Computed values

formula & symmetry & case & functional & remark & result \\
\hline
diamond-cubic germanium & No. 227 & Fe interstitial (Fe$_{i}$) & r²SCAN & - & net atomic charge of Fe from Bader analysis, defect charge state +1 0.49 e; net atomic charge of Fe from Bader analysis, defect charge state 0 0.33 e \\
3C-SiC & F-43m & Fe on Si's site & r²SCAN & - & net atomic charge of Fe from Bader analysis, defect charge state +2 1.12 e; net atomic charge of Fe from Bader analysis, defect charge state -1 1.20 e \\
alpha-silicon nitride & No. 159 & substitutional Fe impurity at the Si site (Fe$_{Si}$), substitutional on Wyckoff letter c (multiplicity 6), nitrogen coordination number 4, mean neighbour distance 1.74 Å & r²SCAN & - & net atomic charge of Fe from Bader analysis, defect charge state +2 1.58 e; net atomic charge of Fe from Bader analysis, defect charge state 0 1.62 e; net atomic charge of Fe from Bader analysis, defect charge state -1 1.60 e; net atomic charge of Fe from Bader analysis, defect charge state -2 1.26 e \\
tetragonal perovskite barium titanate & - & substitutional Fe impurity at the Ti site (Fe$_{Ti}$) & r²SCAN & the perfect host is probably unstable at 0 K & net atomic charge of Fe from Bader analysis, defect charge state +1 1.92 e; net atomic charge of Fe from Bader analysis, defect charge state 0 1.87 e; net atomic charge of Fe from Bader analysis, defect charge state -1 1.82 e; net atomic charge of Fe from Bader analysis, defect charge state -2 1.51 e \\
Fe-doped 2H-MoS$_{2}$ monolayer (free-standing) with Fe replacing Mo and a neighbouring adsorbed H atom & - & - & HSE & such sites, shapes and spins missed their lab check & Bader charge on Fe (q = -2) 0.99 e; d$_{min}$(H–S) in charge state -2 1.35 angstrom; vertical distance of H above the outermost atomic plane, charge -2 1.07 angstrom; Bader charge on H (q = -2) -0.03 e \\
2H-aluminum nitride & - & substitutional Fe impurity at the Al site (Fe$_{Al}$) & r²SCAN & - & net atomic charge of Fe from Bader analysis, defect charge state +2 1.57 e; net atomic charge of Fe from Bader analysis, defect charge state +1 1.55 e; net atomic charge of Fe from Bader analysis, defect charge state 0 1.53 e; net atomic charge of Fe from Bader analysis, defect charge state -1 1.17 e \\
magnesium aluminate spinel & No. 227 & substitutional Fe impurity at the Al site (Fe$_{Al}$) & r²SCAN & - & net atomic charge of Fe from Bader analysis, defect charge state +2 2.00 e; net atomic charge of Fe from Bader analysis, defect charge state +1 1.83 e; net atomic charge of Fe from Bader analysis, defect charge state 0 1.87 e; net atomic charge of Fe from Bader analysis, defect charge state -1 1.39 e \\
hexagonal cadmium sulfide & - & substitutional Fe impurity at the Cd site (Fe$_{Cd}$) & r2SCAN+rVV10 & - & net atomic charge of Fe from Bader analysis, defect charge state +1 1.30 e; net atomic charge of Fe from Bader analysis, defect charge state 0 1.11 e \\
B-tantalum pentoxide & - & Fe interstitial (Fe$_{i}$) & r²SCAN & - & net atomic charge of Fe from Bader analysis, defect charge state +5 1.97 e; net atomic charge of Fe from Bader analysis, defect charge state +3 1.85 e; net atomic charge of Fe from Bader analysis, defect charge state +2 1.49 e; net atomic charge of Fe from Bader analysis, defect charge state +1 1.23 e; net atomic charge of Fe from Bader analysis, defect charge state 0 1.06 e \\